Q: What does rVV10 give for Hf3S2SeTe3 (R3) (biaxially strained by -3% in the (0001) plane, cell otherwise fixed)?
A: The density of electronic states g(E) within roughly 0.2 eV on either side of the Fermi level is 0.303 states/eV per atom, the energy relative to the unstrained structure is 18.67 meV per atom and the avg. in-plane stress (+ = tension) is -3.806 GPa.